First-principles data

compound	case	functional	remark	stretched C-H bond length in the TS geometry (bond breaking) [Å]	magnitude of the TS imaginary frequency with the slab atoms held fixed [cm⁻¹]	net adsorbate charge at the transition state from Bader analysis [e]	zero-point energy contribution to the forward activation barrier [eV]
the reaction HCOOH* → COOH* + H* on Rh(211) precovered with 1.7 (Cp) per nm²	1.78 nm² cell	rev-vdW-DF2	the barrier may be too high, as the path starts above the reactants' lowest state; the layer rearranges into a higher form than its reference, and a lower one may exist; the search may have missed a lower arrangement of the layer; the saddle is mainly another motion than the bond's breaking	1.13	37	-0.31	-0.03